DFT results

Formula, Space group, observed, Functional, Result
Br4 I1 Li1 U1, C2/m, -, r2SCAN+U, conduction-band density-of-states effective mass 20 m_e; conduction band effective density of states Nc at 300 K 2.3e+21 per cm³; energy difference from the first conduction band to the next with the same spin 0.00 eV; mh* 8.3 m_e; density-of-states mass md* for holes 8.9 m_e; effective density of states in the valence band at 300 K 6.7e+20 per cm³
Ca2 Ni1 O6 Pa1, C2/m, -, r2SCAN+U, conduction-band density-of-states effective mass 10 m_e; conduction band effective density of states Nc at 300 K 8.3e+20 per cm³; energy difference from the first conduction band to the next with the same spin 1.50 eV; mh* 2.0 m_e; density-of-states mass md* for holes 2.5 m_e; effective density of states in the valence band at 300 K 1e+20 per cm³
H14 N4 O8 S2, P1̄, -, r2SCAN+rVV10, conduction-band density-of-states effective mass 0.58 m_e; conduction band effective density of states Nc at 300 K 1.1e+19 per cm³; energy of the next conduction band above the lowest one 1.93 eV; mh* 9.5 m_e; density-of-states mass md* for holes 12 m_e; effective density of states in the valence band at 300 K 9.9e+20 per cm³
F5 Ni3 O1, P2₁, -, r2SCAN+U, conduction-band density-of-states effective mass 19 m_e; conduction band effective density of states Nc at 300 K 2.1e+21 per cm³; energy difference from the first conduction band to the next with the same spin 2.59 eV; mh* 2.4 m_e; density-of-states mass md* for holes 4.3 m_e; effective density of states in the valence band at 300 K 2.2e+20 per cm³
stannous sulfide, Fddd, "SnS (orthorhombic, Pnma): hole mass = 0.95 m_e (density-of-states)", r2SCAN+rVV10, conduction-band density-of-states effective mass 0.96 m_e; conduction band effective density of states Nc at 300 K 2.3e+19 per cm³; energy of the next conduction band above the lowest one 0.00 eV; mh* 0.23 m_e; density-of-states mass md* for holes 0.46 m_e; effective density of states in the valence band at 300 K 7.8e+18 per cm³
Cl2 Mg2 Ni1 O6 Se2, C2/m, -, r2SCAN+U, conduction-band density-of-states effective mass 25 m_e; conduction band effective density of states Nc at 300 K 3.2e+21 per cm³; energy difference from the first conduction band to the next with the same spin 0.53 eV; mh* 9.9 m_e; density-of-states mass md* for holes 7.6 m_e; effective density of states in the valence band at 300 K 5.3e+20 per cm³
F6 Pd1 Zr1, Fm3̄m, -, r²SCAN, conduction-band density-of-states effective mass 30 m_e; conduction band effective density of states Nc at 300 K 4.2e+21 per cm³; energy difference from the first conduction band to the next with the same spin 0.00 eV; mh* 15 m_e; density-of-states mass md* for holes 18 m_e; effective density of states in the valence band at 300 K 2e+21 per cm³
K2 Np1 Se6 Sm2, C2/m, -, r2SCAN+rVV10, conduction-band density-of-states effective mass 6.3 m_e; conduction band effective density of states Nc at 300 K 3.9e+20 per cm³; energy difference from the first conduction band to the next with the same spin 0.00 eV; mh* 6.3 m_e; density-of-states mass md* for holes 8.4 m_e; effective density of states in the valence band at 300 K 6.1e+20 per cm³
Ba1 F5 I1 Pb2, P4/nmm, -, r²SCAN, conduction-band density-of-states effective mass 0.46 m_e; conduction band effective density of states Nc at 300 K 7.8e+18 per cm³; energy of the next conduction band above the lowest one 0.38 eV; mh* 1.0 m_e; density-of-states mass md* for holes 4.0 m_e; effective density of states in the valence band at 300 K 2e+20 per cm³
B1 F4 H5 N2, C2/c, -, r2SCAN+rVV10, conduction-band density-of-states effective mass 1.1 m_e; conduction band effective density of states Nc at 300 K 2.8e+19 per cm³; energy of the next conduction band above the lowest one 0.41 eV; mh* 8.4 m_e; density-of-states mass md* for holes 10 m_e; effective density of states in the valence band at 300 K 8.2e+20 per cm³
fresnoite (Ba₂TiSi₂O₈), -, -, r²SCAN, conduction-band density-of-states effective mass 7.1 m_e; conduction band effective density of states Nc at 300 K 4.7e+20 per cm³; energy of the next conduction band above the lowest one 0.04 eV; mh* 3.9 m_e; density-of-states mass md* for holes 12 m_e; effective density of states in the valence band at 300 K 1e+21 per cm³
C₆H₁₀O₅, C2, -, r2SCAN+rVV10, conduction-band density-of-states effective mass 15 m_e; conduction band effective density of states Nc at 300 K 1.5e+21 per cm³; energy of the next conduction band above the lowest one 0.00 eV; mh* 3.2 m_e; density-of-states mass md* for holes 3.3 m_e; effective density of states in the valence band at 300 K 1.5e+20 per cm³
strontium metasilicate, P2₁2₁2₁, -, r²SCAN, conduction-band density-of-states effective mass 0.45 m_e; conduction band effective density of states Nc at 300 K 7.5e+18 per cm³; energy of the next conduction band above the lowest one 1.12 eV; mh* 6.7 m_e; density-of-states mass md* for holes 11 m_e; effective density of states in the valence band at 300 K 9.3e+20 per cm³
I6 In1 Rb5, C2/m, -, r2SCAN+rVV10, conduction-band density-of-states effective mass 1.3 m_e; conduction band effective density of states Nc at 300 K 3.6e+19 per cm³; energy of the next conduction band above the lowest one 0.24 eV; mh* 5.4 m_e; density-of-states mass md* for holes 6.1 m_e; effective density of states in the valence band at 300 K 3.8e+20 per cm³
Br3 Fr1 Ni1, P6₃/mmc, -, r2SCAN+U+rVV10, conduction-band density-of-states effective mass 8.4 m_e; conduction band effective density of states Nc at 300 K 6.1e+20 per cm³; energy difference from the first conduction band to the next with the same spin 0.00 eV; mh* 2.8 m_e; density-of-states mass md* for holes 7.4 m_e; effective density of states in the valence band at 300 K 5.1e+20 per cm³
Br1 Cl1 I1 O1 Ta1, C2/m, -, r2SCAN+rVV10, conduction-band density-of-states effective mass 3.7 m_e; conduction band effective density of states Nc at 300 K 1.8e+20 per cm³; energy of the next conduction band above the lowest one 0.09 eV; mh* 1.9 m_e; density-of-states mass md* for holes 2.5 m_e; effective density of states in the valence band at 300 K 1e+20 per cm³
Ga1 Na3 O12 S3, R3̄, -, r²SCAN, conduction-band density-of-states effective mass 0.67 m_e; conduction band effective density of states Nc at 300 K 1.4e+19 per cm³; energy of the next conduction band above the lowest one 1.43 eV; mh* 19 m_e; density-of-states mass md* for holes 20 m_e; effective density of states in the valence band at 300 K 2.3e+21 per cm³
Ca2 F2 O2, C2/m, -, r²SCAN, conduction-band density-of-states effective mass 2.7 m_e; conduction band effective density of states Nc at 300 K 1.1e+20 per cm³; energy of the next conduction band above the lowest one 1.62 eV; mh* 8.7 m_e; density-of-states mass md* for holes 14 m_e; effective density of states in the valence band at 300 K 1.4e+21 per cm³
Se4 Te1 Ti1, Imma, -, r2SCAN+rVV10, conduction-band density-of-states effective mass 1.1 m_e; conduction band effective density of states Nc at 300 K 2.8e+19 per cm³; energy of the next conduction band above the lowest one 0.12 eV; mh* 0.13 m_e; density-of-states mass md* for holes 0.12 m_e; effective density of states in the valence band at 300 K 1.1e+18 per cm³
Br7 Cs2 I1, I4/mmm, -, r2SCAN+rVV10, conduction-band density-of-states effective mass 3.1 m_e; conduction band effective density of states Nc at 300 K 1.4e+20 per cm³; energy of the next conduction band above the lowest one 0.14 eV; mh* 0.45 m_e; density-of-states mass md* for holes 3.5 m_e; effective density of states in the valence band at 300 K 1.7e+20 per cm³
At3 In1 Tl2, Immm, -, r2SCAN+rVV10, conduction-band density-of-states effective mass 0.60 m_e; conduction band effective density of states Nc at 300 K 1.2e+19 per cm³; energy of the next conduction band above the lowest one 0.87 eV; mh* 0.33 m_e; density-of-states mass md* for holes 0.63 m_e; effective density of states in the valence band at 300 K 1.3e+19 per cm³
C₁₄H₁₈O₈, P2₁, -, r2SCAN+rVV10, conduction-band density-of-states effective mass 13 m_e; conduction band effective density of states Nc at 300 K 1.2e+21 per cm³; energy of the next conduction band above the lowest one 0.00 eV; density-of-states mass md* for holes 15 m_e; effective density of states in the valence band at 300 K 1.4e+21 per cm³; splitting of the top two valence bands 0.00 eV
Pt3 Rb2 S6 U1, Fmmm, -, r²SCAN, conduction-band density-of-states effective mass 2.8 m_e; conduction band effective density of states Nc at 300 K 1.2e+20 per cm³; energy difference from the first conduction band to the next with the same spin 0.08 eV; ΔE from CBM to opposite-spin CBM 0.64 eV; mh* 6.7 m_e; density-of-states mass md* for holes 2.8 m_e
K2CoCl2F2, C2/m, -, r2SCAN+U, conduction-band density-of-states effective mass 19 m_e; conduction band effective density of states Nc at 300 K 2.1e+21 per cm³; energy difference from the first conduction band to the next with the same spin 0.55 eV; ΔE from CBM to opposite-spin CBM 1.36 eV; mh* 21 m_e; density-of-states mass md* for holes 11 m_e